{"formula": "HF2Si–OSiF3 molecular system", "xc": "CCSD(T) at the basis limit", "Si–O BDE [eV]": 6.590, "ΔE_rxn with atomic F [eV]": -0.569, "energy change on reaction with one CF radical [eV]": -1.014}
{"formula": "F3Si–OCH3 molecular system", "xc": "CCSD(T) (PySCF, jul-cc-pV(D+d)Z)", "Si–O BDE [eV]": 5.015, "ΔE_rxn with atomic F [eV]": -1.508}